DFT results

Compound & Symmetry & Case & Method & Mean lattice thermal conductivity at 900 K by the Boltzmann equation in r2SCAN [W/(m K)] & Lattice thermal conductivity in its worst direction at 900 K by the Boltzmann equation in r2SCAN [W/(m K)] & Ratio of the best direction's lattice thermal conductivity to the worst's at 900 K by the Boltzmann equation in r2SCAN & Mean width of the phonons, as a share of their frequency, at 900 K by the Boltzmann equation in r2SCAN [%] & Share of the lattice thermal conductivity that is tunnelling between modes at 900 K by the Boltzmann equation in r2SCAN [%] \\
\hline
GePN3 & #4 & temperature: 900 & Boltzmann equation in r²SCAN & 14.92 & 13.43 & 1.25 & 2.06 & 1.99 \\